{"formula": "OH-terminated m-ZrO₂(1̄11) (4.5 bridging OH nm⁻²)", "case": "surface Zr atom (bonded to 6 O, and to N of the adsorbate; 1.8 Å below the adsorbate-free surface's top heavy atom) beside intact adsorbed aniline, coverage 0.75 per nm²", "xc": "r2SCAN ΔSCF on r2SCAN+rVV10 geometries", "remark": "its lab check passed, but had no case like this; its calibration, in a metal, may not carry over; a bond of the surface opens; less sure for a transition metal in a compound", "E_B(Zr 3d5/2) (adsorbate-free surface E_vac = 0, calibrated to one experimental line) [eV]": 186.07}
{"formula": "α-cristobalite SiO₂(101) at a surface fluorine coverage of 4.9 nm⁻²", "case": "Zr atom (bonded to 4 Cl, and to F of the surface) of intact adsorbed ZrCl4, coverage 0.61 per nm²", "xc": "PBEsol ΔSCF on r2SCAN+rVV10 geometries", "remark": "its lab check passed, but had no case like this; its calibration, in a metal, may not carry over; less sure for a transition metal in a compound", "E_B(Zr 3d5/2) (adsorbate-free surface E_vac = 0, calibrated to one experimental line) [eV]": 188.33}